SnNaP in P63mc | r2SCAN+rVV10 | volume: 25.8 Å3/atom
Sr4O5 in R-3m | r2SCAN meta-GGA | volume: 19.2 Å3/atom
BaMgGeBi in I4/mmm | r2SCAN+rVV10 | volume: 31.2 Å3/atom
CrB-type scandium monosilicide | r2SCAN meta-GGA | volume: 18.1 Å3/atom